Task: estimate the ωB97M-V//ωB97X-D3(BJ) result for the gas-phase dissociation ZnMe(NEtMe)⁺ → ZnMe + NEtMe⁺ (rearranged) (remark: not checked against measurements).
Answer: dissociation energy at 0 K 0.93 eV

Task: estimate the ωB97M-V//ωB97X-D3(BJ) result for SnH(CF3)⁻(g) → Sn(CF3)⁻(g) + H(g) (remark: not checked against measurements).
Answer: dissociation energy at 0 K 2.68 eV

Q: What does ωB97M-V//ωB97X-D3(BJ) give for the gas-phase dissociation SiEtCl2⁺ → SiEtCl⁺ + Cl (remark: not checked against measurements)?
A: The dissociation energy at 0 K is 4.63 eV.

Q: What does ωB97M-V//ωB97X-D3(BJ) give for the gas-phase dissociation Si(tBu)Cl2⁻ → SiCl2⁻ + tBu (remark: not checked against measurements)?
A: The dissociation energy at 0 K is 2.82 eV.

Q: What does ωB97M-V//ωB97X-D3(BJ) give for the gas-phase dissociation Hf(NHMe)(OMe)3⁺ → Hf(OMe)3 + NHMe⁺ (rearranged) (remark: not checked against measurements)?
A: The dissociation energy at 0 K is 2.49 eV.

Q: What does ωB97M-V//ωB97X-D3(BJ) give for the gas-phase dissociation Ni(OMe)2⁺ → Ni(OMe) + OCH3⁺ (rearranged) (remark: not checked against measurements; a ground state's spin is unsure)?
A: The dissociation energy at 0 K is 1.58 eV.

Q: What does ωB97M-V//ωB97X-D3(BJ) give for the gas-phase dissociation HfOF⁺ → HfO + F⁺ (remark: not checked against measurements)?
A: The dissociation energy at 0 K is 15.39 eV.

Task: estimate the ωB97M-V//ωB97X-D3(BJ) result for the gas-phase dissociation Ru(CO)4(NH3)⁻ (in loosely held pieces) → Ru(CO)4⁻ + NH3 (remark: not checked against measurements).
Answer: dissociation energy at 0 K 0.19 eV

Task: estimate the ωB97M-V//ωB97X-D3(BJ) result for the gas-phase dissociation GaMe3(NCMe)⁻ → GaMe3⁻ + MeCN (NCMe: acetonitrile) (remark: not checked against measurements).
Answer: dissociation energy at 0 K 0.77 eV

Q: What does ωB97M-V//ωB97X-D3(BJ) give for the gas-phase dissociation PCl2(OEt)⁺ → PCl(OEt) + Cl⁺ (remark: not checked against measurements)?
A: The dissociation energy at 0 K is 7.39 eV.

Q: What does ωB97M-V//ωB97X-D3(BJ) give for GeClBr2⁺ formation from gaseous GeClBr3⁺ by neutral loss of Br (remark: not checked against measurements)?
A: The dissociation energy at 0 K is 0.86 eV.

Q: What does ωB97M-V//ωB97X-D3(BJ) give for SnF2Br2⁻(g) → SnF2Br⁻(g) + Br(g) (remark: not checked against measurements)?
A: The dissociation energy at 0 K is 1.50 eV.

Q: What does ωB97M-V//ωB97X-D3(BJ) give for the gas-phase dissociation RhCl(OH)⁺ → Rh(OH) + Cl⁺ (remark: not checked against measurements)?
A: The dissociation energy at 0 K is 6.62 eV.

Task: estimate the ωB97M-V//ωB97X-D3(BJ) result for the gas-phase dissociation Ta(NEt)F3⁺ → TaF3⁺ + NEt (remark: not checked against measurements).
Answer: dissociation energy at 0 K 4.65 eV

Task: estimate the ωB97M-V//ωB97X-D3(BJ) result for RuF3Cl⁺ → Cl⁺ + RuF3 in the gas phase (remark: not checked against measurements; a ground state's spin is unsure).
Answer: dissociation energy at 0 K 4.37 eV

Task: estimate the ωB97M-V//ωB97X-D3(BJ) result for W(OH)2⁺ formation from gaseous WO(OH)2⁺ by neutral loss of O (remark: not checked against measurements).
Answer: dissociation energy at 0 K 6.63 eV

Task: estimate the ωB97M-V//ωB97X-D3(BJ) result for the gas-phase dissociation PO(OMe)2⁻ → PO(OMe) + OCH3⁻ (remark: not checked against measurements).
Answer: dissociation energy at 0 K 2.59 eV

Task: estimate the ωB97M-V//ωB97X-D3(BJ) result for loss of I⁻ from gaseous YI2⁻ to give YI (remark: not checked against measurements).
Answer: dissociation energy at 0 K 2.34 eV

Q: What does ωB97M-V//ωB97X-D3(BJ) give for the gas-phase dissociation Ir(MeCp)(CO)⁺ → Ir(MeCp)⁺ + CO (remark: not checked against measurements)?
A: The dissociation energy at 0 K is 2.31 eV.

Q: What does ωB97M-V//ωB97X-D3(BJ) give for the gas-phase dissociation BF3(SMe2)⁻ (in loosely held pieces) → BF2(SMe2) + F⁻ (remark: not checked against measurements)?
A: The dissociation energy at 0 K is 4.27 eV.

Task: estimate the ωB97M-V//ωB97X-D3(BJ) result for the gas-phase dissociation CrMe2⁺ (rearranged) → CrMe + CH3⁺ (remark: not checked against measurements).
Answer: dissociation energy at 0 K 5.53 eV

Q: What does ωB97M-V//ωB97X-D3(BJ) give for the gas-phase dissociation MoF5Cl⁻ → MoF5⁻ + Cl (remark: not checked against measurements)?
A: The dissociation energy at 0 K is 3.01 eV.

Q: What does ωB97M-V//ωB97X-D3(BJ) give for the gas-phase dissociation ZnEt(SiMe3)⁺ → Zn(SiMe3)⁺ + C2H5 (remark: not checked against measurements)?
A: The dissociation energy at 0 K is 1.10 eV.

Q: What does ωB97M-V//ωB97X-D3(BJ) give for the gas-phase dissociation TaEtCl4⁻ → TaCl4 + C2H5⁻ (remark: not checked against measurements)?
A: The dissociation energy at 0 K is 4.68 eV.